Calculated properties

Task: estimate the PBEsol result for a neutral Zn vacancy in Nb2Rh3Zn in P4/mmm (24-atom cell, from the pure elements).
Answer: defect formation energy 2.36 eV

Q: What does HSE06 give for a neutral Si-site vacancy in tetragonal Co2CaSiP in I4mm, #107 (25-atom supercell)?
A: The density of states within about 0.4 eV of the Fermi energy is 0.266 states/eV per atom.

Q: What does PBEsol give for orthorhombic AlZnZr2(010) in Amm2, #38 (6.7 Å thick)?
A: The calculated bandgap energy is 0.00 eV.

Task: estimate the LDA result for triclinic Sb2SnSe5 in P1, #1.
Answer: calculated bandgap energy 1.29 eV

Q: What does PBEsol give for K-site Na in hexagonal Bi2KCs5 in P-6m2, #187 (1/4 substitution)?
A: The density of states within about 0.4 eV of the Fermi energy is 0.474 states/eV per atom.

Task: estimate the TM result for LuCoO3 perovskite in Pnma.
Answer: calculated bandgap energy 0.84 eV

Q: What does r²SCAN give for a neutral Hf-site vacancy (site 1 of 2) in rhombohedral MoZr2Hf2C5 in R3m, #160 (30-atom supercell) (remark: doubtful: the cells may differ in a second way, such as a distortion that only some of them made, so their differences needn't come from the stated change)?
A: The displacement d_max of the most displaced host atom is 0.197 Å.

Q: What does HSE06 give for the (100) surface of Nb2MoGa2 in P4/mbm (13.5 Å film)?
A: The calculated bandgap energy is 0.00 eV.

Q: What does PBEsol give for In-site Sr in corundum-type In2O3 (1/16 substitution)?
A: The substitution energy is -0.23 eV.

Q: What does PBEsol give for monoclinic AuSb3Se3 in P21/m, #11?
A: The density of states within about 0.4 eV of the Fermi energy is 0.357 states/eV per atom.

Q: What does vdW-DF give for an ultrathin sheet of rhombohedral Y2GeCl2 in R-3m, #166 (2 monolayers)?
A: The ionization potential (IP) is 4.24 eV.

Task: estimate the HSE06 result for hexagonal Y5Ge3 in P63/mcm, #193.
Answer: density of states within about 0.4 eV of the Fermi energy 0.412 states/eV per atom

Task: estimate the MS-PBEl result for monoclinic Sn4Pt3(110) in C2/m, #12 (8.0 Å thick).
Answer: electron work function 4.48 eV

Q: What does PBEsol give for orthorhombic AuTlThSeS2 in Cmcm, #63?
A: The average distance from S to its 3 nearest neighbors is 2.676 Å.

Q: What does HSE06 give for the (10-10) surface of Pb2SnS2Te in P-3m1 (11.1 Å film)?
A: The ⟨d_NN⟩ is 2.775 Å, the film thickness measured between the outermost atomic centers is 9.387 Å and the minimum distance between any two atoms is 2.666 Å.

Task: estimate the HSE06 result for orthorhombic HfCa6Se5S3 in Fmm2, #42.
Answer: formation energy -2.11 eV/atom

Q: What does r²SCAN give for monoclinic ReKO4 in C2/c, #15?
A: The calculated largest eigenvalue gap in the neighborhood of the Fermi level is 4.382 eV and the calculated energy gap between occupied and unoccupied states is 4.382 eV.

Task: estimate the HSE06 result for Se-site Br (site 3 of 4) in monoclinic Ti5CsSe8 in C2/m, #12 (1/16 substitution) (remark: doubtful: it includes the strain energy of another functional's geometry).
Answer: substitution energy 0.23 eV

Q: What does HSE06 give for hexagonal TiZr2HfN4(11-20) in P-6m2, #187 (7.7 Å thick)?
A: The electron work function is 3.80 eV.

Q: What does r²SCAN give for monoclinic ZnPt3Ti2 in C2/m, #12?
A: The net spin moment is 0.14 Bohr magnetons per atom.

Task: estimate the PBEsol result for Ge-site P (site 3 of 10) in monoclinic Ge10Si5C in Pm, #6 (1/20 substitution).
Answer: substitution energy -0.14 eV

Task: estimate the PBEsol result for a thin film exposing the (010) face of HgCd2Te3 (t_film ≈ 14 Å, surface ∥ parent {110}_cubic, outermost Te → S).
Answer: EA 4.74 eV

Q: What does HSE06 give for orthorhombic BaBF5 in Pmn21, #31?
A: The calculated largest eigenvalue gap in the neighborhood of the Fermi level is 9.835 eV and the calculated energy gap between occupied and unoccupied states is 9.835 eV.

Q: What does PBEsol+DMFT give for tetragonal Ni2Pd2PtFe5 in P4mm, #99?
A: The maximum dynamically screened moment of a d shell in the paramagnetic state is 2.645 μB and the maximum equal-time d-shell moment is 2.830 μB.

Q: What does SevenNet-0 (machine-learned potential) give for cubic Sn4Co3Fe in Im-3m, #229?
A: The formation energy is 0.18 eV/atom.

Task: estimate the r²SCAN result for a neutral O-site vacancy (site 1 of 2) in rhombohedral Co4SrO8 in R-3m, #166 (vs. pure elements, 26 atoms/cell).
Answer: defect formation energy 2.86 eV

Q: What does vdW-DF3-opt2 give for monoclinic Ni8PtV2 in C2/m, #12?
A: The density of states within about 0.4 eV of the Fermi energy is 1.149 states/eV per atom.

Q: What does MACE-MPA-0 (machine-learned potential) give for SnGe4S2Se3 in R3m (remark: without LO-TO splitting)?
A: The ω_max(Γ) is 239 cm-1.

Task: estimate the PBEsol result for the (010) surface of Cu2CdSiS3Se in Cm (3.9 Å film).
Answer: γ_surf 0.52 J/m^2

Q: What does r²SCAN give for orthorhombic Zn5FeSc6(001) in Immm, #71 (20.6 Å thick)?
A: The electron work function is 3.82 eV.

Task: estimate the LAK result for As substituting for O (site 2 of 7) in Mg2V2O7 in P-1 (7.14% As).
Answer: calculated largest eigenvalue gap in the neighborhood of the Fermi level 0.862 eV and calculated energy gap between occupied and unoccupied states 0.775 eV

Q: What does PBEsol give for triclinic NiY6Br10(001) in P-1, #2 (8.3 Å thick)?
A: The γ_surf is 0.10 J/m^2.